Ba2LaSbO6 [R-3], K_Ba defect
functional: r2SCAN with HSE06 band edges
transition level above valence band (0/-1): 0.89 eV
transition level below conduction band (0/-1): 4.97 eV

cuprite (Cu2O), (V_O–V_O) defect complex
functional: HSE06
binding energy (positive if they attract) (v_O(0) + v_O(0) → v_O–v_O(0)): 0.00 eV
binding energy (positive if they attract) (v_O(0) + v_O(0) + e⁻ → v_O–v_O(-1)): 0.14 eV

Y2Cr2C3 [C2/m], neutral V_Y defect, yttrium chemical potential at its upper limit
functional: r2SCAN
unrelaxed formation energy: 4.65 eV
change of net moment: 2.7 μB

Sr2Bi2O2Te3 [C2/m], neutral V_Te defect, 4i site at (0.37, 0, 0.28), Te-rich conditions
functional: r2SCAN+rVV10
formation energy: 2.0 eV

argutite (GeO2), (Sb_Ge–V_O) defect complex
functional: HSE06
binding energy (positive if they attract) (Sb_Ge(+1) + v_O(+2) → Sb_Ge–v_O(+3)): -1.47 eV
binding energy (positive if they attract) (Sb_Ge(+1) + v_O(0) → Sb_Ge–v_O(+1)): 1.35 eV

Cs2AgBiBr6(100) surface [Fm-3m], top layer half a layer of Cs2Br2, then AgBiBr4, from the bulk band edges
functional: HSE06
electron affinity: 3.0 eV

Zn2AlO2N [Cmc21], neutral Zn vacancy, Zn-rich
functional: r2SCAN
formation energy: 5.1 eV

Cr2GeS4 [Fd-3m], (111) surface, ending in half a plane of Cr over Ge
functional: r2SCAN
tensile surface stress averaged over directions: 1.1 N/m

CoPt4(105) surface [I4/mmm], top layer CoPt4, then CoPt4
functional: r2SCAN
moment within spheres of topmost atoms (Pt): 0.24 μB
moment within spheres of topmost atoms (Co): 2.30 μB

Si2(CN2)N2 [Aea2], V_N defect, 8b position, fractional coordinates 0.03, 0.09, 0.06, equilibrated with the material's decomposition products
functional: r2SCAN with HSE06 band edges
remark: further charges may be stable
formation energy with Fermi level at valence band top (charge +1): 0.86 eV
formation energy with Fermi level at valence band top (charge 0): 3.80 eV
formation energy with Fermi level at valence band top (charge -1): 7.74 eV

BaCa2Ir [Cmcm]
functional: r2SCAN+rVV10
exfoliation energy: 47.0 meV/Å²
exfoliation energy: 233 meV/atom
layer states at Fermi level: 0.37 per eV per atom
layer work function: 2.73 eV
layer thickness between outermost nuclei: 4.85 Å

ZnAl2S4 [Fd-3m], neutral Zn vacancy, Zn-rich
functional: r2SCAN
formation energy: 4.5 eV

Rb3Sb2Br9 [P-3m1], (10-10) surface, ending in half a plane of RbBr over 2 Br, from the bulk band edges
functional: HSE06
electron affinity: 3.3 eV

orthorhombic BiSbSe3, Se_i defect
functional: r2SCAN+rVV10 with HSE06 band edges
remark: further charges may be stable
transition level above valence band (+4/+3): 0.18 eV
transition level below conduction band (+4/+3): 1.16 eV
transition level above valence band (+3/+2): 0.21 eV
transition level below conduction band (+3/+2): 1.12 eV
transition level above valence band (+2/0): 0.51 eV
transition level below conduction band (+2/0): 0.83 eV

Sr2ZnTeO6(001) surface [C2/m], top layer half a layer of Zn, then O
functional: r2SCAN
outer atoms move out from slab middle (Zn): -0.68 Å

LaP2(010) surface [Cc], top layer La2P, then 2 P
functional: r2SCAN
surface energy: 0.9 J/m2